{"formula": "NiIn8Se6", "sg": "Pnnm", "xc": "r2SCAN+rVV10", "G [GPa]": 16, "Young's modulus [GPa]": 41}